Computed values

At the DFT-PBEsol level, ordered ZnTe0.5Se0.5 (R-3m) shows a volume per atom of 20.5 A^3/atom.
When Au (Fm-3m) is measured, the shear modulus is 28 GPa (fcc, 293 K), the Young's modulus is 82.7 GPa (wrought), the C11 is 186 GPa (fcc, single crystal, 298 K) and the C12 is 157 GPa (single crystal, 298 K, adiabatic). According to DFT-PBE, face-centered cubic Au has a density of states within about 0.2 eV of the Fermi energy of 0.292 states/eV per atom, an average Fermi velocity of 13.27 10⁵ m/s, a Hill shear modulus of 18.38 GPa, an E_VRH of 52.83 GPa, an elastic modulus C11 of 154.2 GPa and an elastic modulus C12 of 132.6 GPa.
At the r²SCAN+D3(BJ) level, ReSTe (R3m) (+2% biaxial strain in the (0001) plane, other dimensions held) shows a calculated band gap E_g of 0.00 eV.
At the vdW-DF-cx level, Ca3AsSb (Pmm2) (+1% biaxial strain parallel to (001)) shows a volume per atom of 35.9 A^3/atom.
According to PET-OMat-S (machine-learned potential), ordered Ta0.5Nb0.5C (P4/mmm) has a volume per atom of 11.3 A^3/atom.
According to DFT-PBE, Sm3Ni4Ge4 (I-43m) has a volume per atom of 18.1 A^3/atom.
According to DFT-r2SCAN, WMoO6 (P4/nmm) (-1% biaxial strain in the (001) plane) has a lattice parameter a of 5.241 Å, a length of lattice vector c of 8.137 Å, a calculated density of 5.583 g/cm³, a mean NN distance of 1.802 Å, a shortest bond length from W to its first coordination sphere of 1.735 Å and a longest W bond length in the first coordination shell of 1.889 Å.
According to r²SCAN+D4, MgAg (R-3m) (ε_biax = -4.5% in the (0001) plane, all other strains zero) has a density of states within about 0.2 eV of the Fermi energy of 0.294 states/eV per atom, an average Fermi velocity of 11.15 10⁵ m/s, a strain energy E_s of 45.52 meV per atom and a mean in-plane stress σ_∥ (positive = tensile) of -9.848 GPa.